## Rh$_{4}$HfLa$_{2}$Ge$_{3}$ in P$\bar{4}$m2, +2% biaxial strain in the (100) plane, other dimensions held
GGA-PBEsol results
N(E) within ~0.2 eV of E$_{F}$: 0.541 states/eV per atom
strain energy E$_{s}$: 13.50 meV per atom
avg. in-plane stress (+ = tension): 5.578 GPa

## Sn$_{2}$NiCoCa in I$\bar{4}$m2
DFT-LDA results
remark: without LO-TO splitting
highest-frequency Γ mode without LO–TO splitting: 254 cm-1

## Ni$_{2}$Ru$_{6}$Sc$_{3}$Lu in R3m
PET-OMat-S (machine-learned potential) results
formation enthalpy: -0.40 eV/atom

## Ti2AlO in P63/mmc
MACE-MPA-0 (machine-learned potential) results
Hill shear modulus: 85.43 GPa
polycrystalline Young's modulus (Hill): 219.0 GPa
elastic constant C$_{11}$: 244.6 GPa
elastic constant C$_{12}$: 103.4 GPa
elastic constant C$_{13}$: 129.9 GPa
elastic constant C$_{33}$: 307.9 GPa

## NbAlLu$_{2}$O$_{7}$ in Cm, -0.8% biaxial strain in the (001) plane
r²SCAN results
cell volume per atom: 14.1 A^3/atom

## Al$_{2}$CuAgSe$_{4}$ in I$\bar{4}$2m
PET-OMAD-S (machine-learned potential) results
cell volume per atom: 22.6 A^3/atom

## VCoPb$_{2}$O$_{6}$ in Fm$\bar{3}$m, on the lattice of Pb2CoNbO6
GGA-PBEsol results
N(E) within ~0.2 eV of E$_{F}$: 0.563 states/eV per atom
spin polarization P close to the Fermi level: -42.67 %
max. atomic spin moment m$_{s}$: 1.969 μB

## Co$_{2}$PdFe$_{2}$Mn in P4mm
r²SCAN results
cell volume per atom: 12.5 A^3/atom